According to PBEsol on HSE06 geometries, an In–Al defect pair (In_Sn–Al_Sn) in rutile stannic oxide (space group P42/mnm) (charge -1, spin 1/2, about Cs symmetry, nucleus: In with 6 O at 2.11 to 2.31 Å, part of the defect, 2.31 Å from the atom with the most spin) has a CQ(¹¹⁵In) of 139 MHz and a net spin within the atom's Voronoi cell of -0.004 electrons.

According to r2SCAN on HSE06 geometries, an O–Ti defect pair (O_i–Ti_In) in bixbyite indium sesquioxide (charge +2, spin 1/2, on the In site with 6 O at a mean 2.19 Å, about C1 symmetry, nucleus: In with 6 O at 2.09 to 2.27 Å, 2.27 Å from the atom with the most spin) has a CQ(¹¹⁵In) of 238 MHz and a net spin within the atom's Voronoi cell of -0.003 electrons.

According to DD-PBE0 on HSE06 geometries, a vacancy–W defect pair (V_In–W_In) in InGaZnO4 (IGZO) (space group P2/m) (Ga and Zn ordered in rows, charge -1, spin 1/2, on the In site with 6 O at a mean 2.19 Å and the In site with 6 O at a mean 2.19 Å, about C1 symmetry, nucleus: In with 6 O at 2.15 to 2.25 Å, 3.35 Å from the atom with the most spin) (remark: sensitive to the k-mesh) has a CQ(¹¹⁵In) of 153 MHz and a net spin within the atom's Voronoi cell of 0.015 electrons.

At the DD-PBE0 on HSE06 geometries level, In on Hf's site next to Nb on Hf's site in monoclinic HfO2 (space group P21/c) (charge -1, spin 1/2, about C1 symmetry, nucleus: In with 7 O at 2.12 to 2.39 Å, part of the defect, 3.84 Å from the atom with the most spin) shows a CQ(¹¹⁵In) of -70.7 MHz and a net spin within the atom's Voronoi cell of 0.004 electrons.